DFT results

HgNaRb₂F₆ in I4/m, barium on the rubidium site (Ba_{Rb}), 1/6 substitution by DFT-HSE06 => substitution energy -6.2 eV
RhCa₂F₈ in C2/m by DFT-PBEsol => density of states within about 0.4 eV of the Fermi level 0.356 states/eV per atom, spin polarisation near the Fermi level -68.48 %, shear modulus (Hill average) 25.59 GPa, Young's modulus (Hill average) 68.24 GPa, largest spin moment on one atom 0.555 μB, Poisson's ratio (Hill average) 0.333
RbLi2BiCl6 in R-3, (11-20) surface, 9.9 Å film by vdW-DF-cx => surface energy 0.3 J/m²
ZnPt₈Sr₃ in Cm, neutral strontium-site vacancy (V_{Sr}) (next to 12 Pt and 4 Sr), 36-atom simulation cell, with respect to the elemental phases by DFT-r2SCAN => formation energy 2.9 eV
PdBaSbO₆ in P312, neutral hydrogen interstitial (Hᵢ), 27-atom simulation cell, with respect to the elemental phases by BLYP (remark: doubtful: it includes the strain energy of another functional's geometry) => formation energy -1.5 eV
In3Ga4AsSb6 in P1, neutral As-on-Ga antisite (site 1 of 4), 28-atom cell by DFT-HSE06 => computed widest gap near the Fermi level 0.351 eV, computed gap between filled and empty levels 0.351 eV
Ni₃Cr₃Ca₂SrP₆ in F222 by DFT-r2SCAN => volume 16 Å³ per atom
Mg2CoBr6 in P-31m, sheet, 1 layer by BEEF-vdW => ionization energy 6.7 eV
In₂SbBi in I4̄2d, (1 1 0)-oriented surface, film thickness 9.4 Å by DFT-PBEsol => ionization energy 4.4 eV
MoSi2-type PdTi₂ in I4/mmm, (1 0 1)-oriented surface, film thickness 5.9 Å by DFT-HSE06 => computed band gap 0.0 eV
Ti₃Sb in I4/mcm, (1 0 1)-oriented surface, film thickness 9.3 Å by DFT (LDA) => work function 3.8 eV
Pd₅Fe in Cmmm, (0 1 0)-oriented surface, film thickness 22.9 Å by SOGGA => work function 4.9 eV